Simulation summary

crystal & system & theory & remark & intrinsic coercive field from the maximum slope of the switching path, forward [MV/cm] & ideal coercive field from the steepest point of the switching energy profile, backward [MV/cm] \\
\hline
wurtzite AlN with 41.7% Sc on the cation sublattice & (0001) film at -2% biaxial strain, one quasi-random Al28Sc20N48 cell, uniform polarization reversal through the layered hexagonal structure & r2SCAN meta-GGA & the same calculation in r2SCAN+rVV10 missed its lab check; real films switch at far lower fields & 27.7 & 27.9 \\
wurtzite GaN with 8.33% Zn and 4.17% Ta on the cation sublattice & stress-free, one quasi-random Ga42Zn4Ta2N48 cell, uniform polarization reversal through the layered hexagonal structure & r2SCAN meta-GGA & the same calculation in r2SCAN+rVV10 missed its lab check; real films switch at far lower fields & 33.0 & 33.8 \\
hexagonal wurtzite Al$_{0.67}$Sc$_{0.33}$N with 8.33% anion-site P doping & stress-free, one quasi-random Al32Sc16P4N44 cell, uniform polarization reversal through the layered hexagonal structure & r2SCAN meta-GGA & the same calculation in r2SCAN+rVV10 missed its lab check; real films switch at far lower fields & 23.7 & 23.3 \\
wurtzite Al$_{0.75}$Sc$_{0.25}$N with 8.33% La on the cation sublattice & (0001) film at +2% biaxial strain, one quasi-random Al32Sc12La4N48 cell, uniform polarization reversal through the layered hexagonal structure & r2SCAN meta-GGA & the same calculation in r2SCAN+rVV10 missed its lab check; real films switch at far lower fields & 21.7 & 20.8 \\
Ge-doped Pca21 ZrO$_{2}$, 12.5% of cation sites, with (100)-layered dopants occupying adjacent cation planes in sequence & stress-free, Zr28Ge4O64 cell, uniform polarization reversal through the tetragonal structure & r2SCAN+rVV10 & this method missed its lab check; real films switch at far lower fields & 24.4 & 17.3 \\
polar orthorhombic (Pca21) Hf0.5Zr0.5O2 with Ce on 6.25% of the cation sites & (001) film at -1% biaxial strain, one quasi-random Hf15Zr15Ce2O64 cell, uniform polarization reversal through the tetragonal structure & DFT (PBEsol) & the same calculation in r2SCAN+rVV10 missed its lab check; real films switch at far lower fields & 11.6 & 11.1 \\
polar orthorhombic HfO$_{2}$ (space group 29) with a cation-site Ti fraction of 6.25% & (111) film at -3% biaxial strain, one quasi-random Hf30Ti2O64 cell, uniform polarization reversal through the tetragonal structure & DFT (PBEsol) & the same calculation in r2SCAN+rVV10 missed its lab check; real films switch at far lower fields & 10.7 & 13.4 \\
polar orthorhombic (Pca21) ZrO2 with Ge on 3.12% of the cation sites and uncompensated vacancies on 1.56% of the O sites & stress-free, one quasi-random Zr31GeO63 cell, uniform polarization reversal with oxygen crossing the cation planes, through Pbcm & DFT (PBEsol) & the same calculation in r2SCAN+rVV10 missed its lab check; real films switch at far lower fields & 13.6 & 13.6 \\